First-principles data

An O atom (bonded to 3 In and 1 Zn; 3.50 Å from the defect) at interstitial H (charge -1; as H on metal; nearest metals In at 1.8 Å, Zn at 1.8 Å, In at 3.0 Å, Zn at 3.1 Å and Zn at 3.2 Å) in amorphous In-Ga-Zn oxide (In:Ga:Zn = 2:1:2) was studied in LAK on r2SCAN geometries (remark: such values missed their lab check; a learned potential made the glass; usually not the lowest form at this charge), where its C_Q(¹⁷O) equals -2.11 MHz. Within HSE06 on r2SCAN geometries, an O atom (bonded to 2 In and 1 Ga at 1.85 to 2.16 Å) in indium gallium oxide (amorphous, 1 In per 1 Ga) (defect-free, quenched sample 3) (remark: such values missed their lab check; a learned potential made the glass) is found to have a C_Q(¹⁷O) of 4.12 MHz. An O atom (bonded to 2 In and 2 Zn at 1.92 to 2.17 Å) in low-density amorphous InGaZnO₄ (5.24 g/cm³) (defect-free, quenched sample 6) was studied in LAK on r2SCAN geometries (remark: such values missed their lab check; a learned potential made the glass), where its C_Q(¹⁷O) equals 3.15 MHz. Within LAK on r2SCAN geometries, an O atom (bonded to 2 In and 1 Ga; 3.01 Å from the defect) at an O vacancy (charge +2; the missing O was bonded to 3 In and 1 Ga; nearest metals In at 2.4 Å, In at 2.4 Å, In at 2.7 Å, Ga at 3.0 Å and Ga at 3.5 Å) in indium gallium oxide (amorphous, 3 In per 1 Ga) (remark: such values missed their lab check; a learned potential made the glass; includes a lasting rearrangement of the glass) is found to have a C_Q(¹⁷O) of 4.73 MHz. Within r2SCAN, an O atom (bonded to 3 In and 1 Ga; 3.31 Å from the defect) at an O vacancy (charge +2; the missing O was bonded to 2 In and 1 Ga; nearest metals Ga at 2.1 Å, In at 2.4 Å, In at 2.7 Å, Ga at 3.0 Å and Ga at 3.4 Å) in indium gallium oxide (amorphous, 1 In per 2 Ga) (remark: such values missed their lab check; a learned potential made the glass) is found to have a C_Q(¹⁷O) of 2.99 MHz and an electric-field-gradient (EFG) asymmetry η of 0.72. Within r2SCAN with semicore states, an O atom (bonded to 1 In, 1 Ga and 1 Zn at 1.84 to 2.05 Å) in a-In–Ga–Zn–O with cation ratio In:Ga:Zn = 1:3:2 (defect-free, quenched sample 5) (remark: such values missed their lab check; a learned potential made the glass; the sign means little, as η is near 1) is found to have a C_Q(¹⁷O) of 4.63 MHz. Within HSE06 on r2SCAN geometries, an O atom (bonded to 2 In and 2 Zn; 3.57 Å from the defect) at an O vacancy holding one H (charge -1; as H on metal; the missing O was bonded to 1 In, 1 Ga and 2 Zn; nearest metals In at 1.4 Å, In at 2.1 Å, In at 2.1 Å, Zn at 3.0 Å and Ga at 3.4 Å) in amorphous In-Ga-Zn oxide (In:Ga:Zn = 4:2:3) (remark: such values missed their lab check; a learned potential made the glass; metals trap two of the electrons, and in HSE06 such forms are almost never as stable as charge +1) is found to have a C_Q(¹⁷O) of -3.41 MHz. An O atom (bonded to 3 In and 1 Ga; 3.29 Å from the defect) at an O vacancy holding two H (charge +2; as one H on metal and a hydroxyl; the missing O was bonded to 3 In and 1 Zn; nearest metals Zn at 1.8 Å, In at 2.1 Å, In at 2.4 Å, In at 2.4 Å and Ga at 3.8 Å) in a-In–Ga–Zn–O with cation ratio In:Ga:Zn = 2:1:1 was studied in LAK on r2SCAN geometries (remark: such values missed their lab check; a learned potential made the glass), where its C_Q(¹⁷O) equals -3.30 MHz. Within r2SCAN with semicore states, an O atom (bonded to 3 In and 1 Zn at 1.97 to 2.50 Å) in amorphous In-Zn oxide (In:Zn = 1:1) (defect-free, quenched sample 1) (remark: such values missed their lab check; a learned potential made the glass) is found to have a C_Q(¹⁷O) of -2.45 MHz. An O atom (bonded to 2 In, 1 Ga and 1 Zn at 1.92 to 2.29 Å) in amorphous In-Ga-Zn oxide (In:Ga:Zn = 1:1:4) (defect-free, quenched sample 3) was studied in r2SCAN with semicore states (remark: such values missed their lab check; a learned potential made the glass), where its C_Q(¹⁷O) equals -2.29 MHz. Within LAK on r2SCAN geometries, an O atom (bonded to 1 In, 1 Ga and 1 Zn at 1.89 to 2.06 Å) in a-In–Ga–Zn–O with cation ratio In:Ga:Zn = 1:1:2 (defect-free, quenched sample 6) (remark: such values missed their lab check; a learned potential made the glass) is found to have a C_Q(¹⁷O) of 3.39 MHz. Within r2SCAN, an O atom (bonded to 1 In, 1 Ga and 2 Zn; 3.24 Å from the defect) at interstitial H (charge +1; as a hydroxyl; nearest metals Zn at 2.3 Å, Zn at 2.5 Å, In at 2.7 Å, Ga at 2.9 Å and Ga at 3.0 Å) in a-In–Ga–Zn–O with cation ratio In:Ga:Zn = 2:2:1 (remark: such values missed their lab check; a learned potential made the glass; includes a lasting rearrangement of the glass) is found to have a C_Q(¹⁷O) of 1.99 MHz and an electric-field-gradient (EFG) asymmetry η of 0.46. Within HSE06 on r2SCAN geometries, an O atom (bonded to 2 In and 1 Ga; 3.44 Å from the defect) at an O vacancy (charge 0; the missing O was bonded to 2 In and 2 Zn; nearest metals In at 1.7 Å, Zn at 2.1 Å, In at 2.2 Å, Zn at 2.6 Å and Ga at 3.2 Å) in a-In–Ga–Zn–O with cation ratio In:Ga:Zn = 3:1:1 (remark: such values missed their lab check; a learned potential made the glass) is found to have a C_Q(¹⁷O) of 3.96 MHz. Within r2SCAN with semicore states, an O atom (bonded to 1 In and 2 Ga at 1.84 to 2.22 Å) in amorphous In-Ga-Zn oxide (In:Ga:Zn = 2:3:1) (defect-free, quenched sample 2) (remark: such values missed their lab check; a learned potential made the glass) is found to have a C_Q(¹⁷O) of 5.58 MHz. An O atom (bonded to 4 In; 3.39 Å from the defect) at interstitial H (charge -1; as H on metal; nearest metals In at 1.9 Å, In at 2.0 Å, Ga at 2.8 Å, In at 3.0 Å and In at 3.1 Å) in a-In–Ga–Zn–O with cation ratio In:Ga:Zn = 4:1:1 was studied in LAK on r2SCAN geometries (remark: such values missed their lab check; a learned potential made the glass; usually not the lowest form at this charge), where its C_Q(¹⁷O) equals 1.88 MHz. Within r2SCAN, an O atom (bonded to 4 In; 3.24 Å from the defect) at an O vacancy (charge +2; the missing O was bonded to 2 In, 1 Ga and 1 Zn; nearest metals In at 2.1 Å, In at 2.3 Å, Ga at 2.4 Å, Zn at 2.9 Å and Ga at 3.3 Å) in amorphous In-Ga-Zn oxide (In:Ga:Zn = 3:1:2) (remark: such values missed their lab check; a learned potential made the glass; includes a lasting rearrangement of the glass) is found to have a C_Q(¹⁷O) of 1.67 MHz and an electric-field-gradient (EFG) asymmetry η of 0.48. Within LAK on r2SCAN geometries, an O atom (bonded to 1 Ga and 3 Zn at 1.86 to 2.10 Å) in amorphous Ga-Zn oxide (Ga:Zn = 1:2) (defect-free, quenched sample 1) (remark: such values missed their lab check; a learned potential made the glass) is found to have a C_Q(¹⁷O) of -1.75 MHz. An O atom (neighbours Zn at 1.91 Å (which has 4 O), In at 2.07 Å (5 O), In at 2.18 Å (6 O); 2.35 Å from the defect) at an O vacancy holding one H (charge +1; as H on metal; the missing O was bonded to 2 In, 1 Ga and 1 Zn; nearest metals In at 2.0 Å, In at 2.2 Å, Zn at 2.5 Å, Ga at 2.8 Å and Zn at 3.6 Å) in a-In–Ga–Zn–O with cation ratio In:Ga:Zn = 5:1:3 was studied in HSE06 on r2SCAN geometries (remark: such values missed their lab check; a learned potential made the glass; the structure isn't a minimum in HSE06), where its C_Q(¹⁷O) equals 3.53 MHz and its electric-field-gradient (EFG) asymmetry η equals 0.81. An O atom (bonded to 3 Ga; 3.41 Å from the defect) at interstitial H (charge +1; as a hydroxyl; nearest metals Zn at 2.3 Å, Zn at 2.4 Å, Zn at 2.5 Å, Zn at 2.8 Å and Zn at 3.2 Å) in gallium zinc oxide (amorphous, 1 Ga per 1 Zn) was studied in r2SCAN (remark: such values missed their lab check; a learned potential made the glass), where its C_Q(¹⁷O) equals 3.99 MHz and its electric-field-gradient (EFG) asymmetry η equals 0.26.